Calculated properties

crystal; space group; system; theory; result; measured
strontium magnesium indium oxide (SrMgIn2O5); P21/m; -; DFT (r2SCAN); "density 5.83 g cm⁻³; energy relative to competing phases 112 meV atom⁻¹; E_coh per atom 4.79 eV/atom"; -
indium aluminum nitride (In2Al3N5); P63/mmc; -; DFT (r2SCAN); "density 4.33 g cm⁻³; energy relative to competing phases 290 meV atom⁻¹; E_coh per atom 4.68 eV/atom"; -
corundum-type indium(III) oxide; R-3c; -; DFT (r2SCAN); "density 7.23 g cm⁻³; E_coh per atom 4.49 eV/atom"; "density 7.31 g/cm³ (rhombohedral, calculated from the unit cell); In2O3 (Ia-3): cohesive energy 4.46 eV per atom (heats of formation)"
yttrium titanium nitride (YTiN2); P1; -; DFT (r2SCAN); "density 5.55 g cm⁻³; energy relative to competing phases 69 meV atom⁻¹; E_coh per atom 6.48 eV/atom; density of states at the Fermi level 0.21 per eV per atom"; -
MnTiO2; I41/amd; -; r²SCAN+U; "density 5.17 g cm⁻³; energy relative to competing phases 273 meV atom⁻¹"; -
Cr2O2(BO3); C2/c; -; r²SCAN+U; "density 4.52 g cm⁻³; energy relative to competing phases 24 meV atom⁻¹; density of states at the Fermi level 0.35 per eV per atom"; -
Na4SSe4W; P-1; -; DFT (r2SCAN); "density 3.69 g cm⁻³; energy relative to competing phases 42 meV atom⁻¹; E_coh per atom 3.50 eV/atom"; -
intermetallic CoIr7; Fm-3m; -; DFT (r2SCAN); "density 20.90 g cm⁻³; energy relative to competing phases 1 meV atom⁻¹; E_coh per atom 6.82 eV/atom; density of states at the Fermi level 0.76 per eV per atom"; -
gallium rhodium fluoride (GaRhF6); P-31m; -; DFT (r2SCAN); "density 4.23 g cm⁻³; energy relative to competing phases 201 meV atom⁻¹; E_coh per atom 3.85 eV/atom"; -
barium palladium silicide (BaPd3Si5); Cm; -; DFT (r2SCAN); "density 5.90 g cm⁻³; energy relative to competing phases 161 meV atom⁻¹; E_coh per atom 4.57 eV/atom; density of states at the Fermi level 0.43 per eV per atom"; -
ruthenium dinitride; Pnnm; -; DFT (r2SCAN); "density 7.93 g cm⁻³; energy relative to competing phases 285 meV atom⁻¹; density of states at the Fermi level 0.34 per eV per atom"; -
intermetallic ZrCo2Ag; P3; -; DFT (r2SCAN); "density 8.88 g cm⁻³; energy relative to competing phases 43 meV atom⁻¹; E_coh per atom 4.65 eV/atom; density of states at the Fermi level 0.56 per eV per atom"; -
Mg3N2Se2V; P21/m; -; r²SCAN+rVV10; "density 4.17 g cm⁻³; energy relative to competing phases 70 meV atom⁻¹; E_coh per atom 4.47 eV/atom"; -
Bi2Ge2Se5; P-3m1; -; r²SCAN+rVV10; "density 6.63 g cm⁻³; energy relative to competing phases 44 meV atom⁻¹; E_coh per atom 3.28 eV/atom"; -
GeSb2Se5; Pbam; -; r²SCAN+rVV10; "density 5.94 g cm⁻³; energy relative to competing phases 148 meV atom⁻¹; E_coh per atom 3.04 eV/atom; density of states at the Fermi level 0.25 per eV per atom"; -
Cs5CuGe2S8; Immm; -; DFT (r2SCAN); "density 3.23 g cm⁻³; energy relative to competing phases 54 meV atom⁻¹; E_coh per atom 3.42 eV/atom"; -
niobium iron silicide (NbFe4Si2); P42/mnm; -; DFT (r2SCAN); "density 6.94 g cm⁻³; energy relative to competing phases 120 meV atom⁻¹; E_coh per atom 5.16 eV/atom; density of states at the Fermi level 0.72 per eV per atom"; -
intermetallic VWSn2; Pmma; -; DFT (r2SCAN); "density 8.51 g cm⁻³; energy relative to competing phases 74 meV atom⁻¹; E_coh per atom 4.79 eV/atom; density of states at the Fermi level 0.37 per eV per atom"; -
zinc gallium nitride (ZnGaN2); P3m1; -; DFT (r2SCAN); "density 5.52 g cm⁻³; energy relative to competing phases 57 meV atom⁻¹; E_coh per atom 3.76 eV/atom; density of states at the Fermi level 0.05 per eV per atom"; -
manganese rhodium sulfide (Mn2Rh2S5); C2/c; -; r²SCAN+rVV10; "density 5.35 g cm⁻³; energy relative to competing phases 98 meV atom⁻¹; E_coh per atom 4.52 eV/atom; density of states at the Fermi level 0.15 per eV per atom"; -
Au2F6O2; C2/m; -; r²SCAN+rVV10; "density 6.15 g cm⁻³; energy relative to competing phases 53 meV atom⁻¹; E_coh per atom 2.75 eV/atom"; -
copper gallium oxide (CuGa3O5); P21/m; -; DFT (r2SCAN); "density 6.05 g cm⁻³; energy relative to competing phases 21 meV atom⁻¹; E_coh per atom 4.77 eV/atom"; -
thallium nickel oxide (Tl2Ni2O7); Fd-3m; -; DFT (r2SCAN); "density 9.04 g cm⁻³; energy relative to competing phases -12 meV atom⁻¹; E_coh per atom 3.89 eV/atom"; -
bismuth tungsten oxide (Bi2WO7); I4mm; -; r²SCAN+rVV10; "density 7.14 g cm⁻³; energy relative to competing phases 309 meV atom⁻¹; E_coh per atom 4.75 eV/atom; density of states at the Fermi level 0.08 per eV per atom"; -
CrFeO9PRbTlV; C2/m; -; r²SCAN+U; "density 4.66 g cm⁻³; energy relative to competing phases 20 meV atom⁻¹"; -
gallium silicide (GaSi3); P-3m1; -; DFT (r2SCAN); "density 3.11 g cm⁻³; energy relative to competing phases 142 meV atom⁻¹; E_coh per atom 4.07 eV/atom; density of states at the Fermi level 0.15 per eV per atom"; -
B12Fe12Os6ScY5; R-3m; -; DFT (r2SCAN); "density 9.26 g cm⁻³; energy relative to competing phases 93 meV atom⁻¹; E_coh per atom 5.99 eV/atom; density of states at the Fermi level 0.42 per eV per atom"; -
Li5BiO; P212121; -; DFT (r2SCAN); "density 3.96 g cm⁻³; energy relative to competing phases 27 meV atom⁻¹; E_coh per atom 3.04 eV/atom"; -
lithium yttrium tantalum sulfide (LiY2TaS6); P21/c; no spin; r²SCAN+rVV10; "density 4.78 g cm⁻³; E_coh per atom 5.54 eV/atom"; -
FMg2Se4V; Pm; -; r²SCAN+rVV10; "density 4.43 g cm⁻³; energy relative to competing phases 122 meV atom⁻¹; E_coh per atom 4.02 eV/atom; density of states at the Fermi level 0.10 per eV per atom"; -
nickel molybdenum nitride (NiMo2N3); P63/mmc; -; DFT (r2SCAN); "density 8.37 g cm⁻³; E_coh per atom 5.38 eV/atom; density of states at the Fermi level 0.257 per eV per atom"; -
hafnium iron silicide (HfFe2Si2); Pbcm; -; DFT (r2SCAN); "density 8.75 g cm⁻³; energy relative to competing phases -14 meV atom⁻¹; E_coh per atom 5.54 eV/atom; density of states at the Fermi level 0.49 per eV per atom"; -